Simulation summary

crystal; system; functional; remark; result
amorphous In-Ga-Zn-O (In:Ga:Zn = 4:2:3); Ga atom (bonded to 4 O at 1.84 to 1.88 Å), defect-free, quenched sample 3; r²SCAN; "such values missed their lab check; a learned potential made the glass"; "quadrupole coupling C_Q of ⁷¹Ga 17.8 MHz; field-gradient asymmetry η 0.26"
In-Ga-O in the amorphous phase (In:Ga at. ratio 2:1); Ga atom (bonded to 5 O at 1.87 to 1.96 Å), defect-free, quenched sample 1; LAK on r2SCAN geometries; "such values missed their lab check; a learned potential made the glass"; quadrupole coupling C_Q of ⁷¹Ga 12.3 MHz